Calculated properties

* In3Al3N2P4 [P3m1, No. 156]: GGA-PBEsol mean atomic volume 19 A^3/atom
* SnGe [I-4m2], +0.5% biaxial strain in the (110) plane: LDA (VWN) D(E) averaged from about 0.2 eV below to about 0.2 eV above EF 0.465 states/eV per atom, mean carrier speed at the Fermi energy 11.97 10⁵ m/s
* Si4Ge3C [P-43m, No. 215], -1% uniaxial strain along [111]: GFN1-xTB (tight binding) Fermi-level density of states 0.104 states/eV per atom, E(ε) − E(0) 0.912 meV per atom, tension-positive uniaxial stress -1.471 GPa
* MnRuP2 [P21/m], -4.5% biaxial strain in the (100) plane: rev-vdW-DF2 mean atomic volume 12 A^3/atom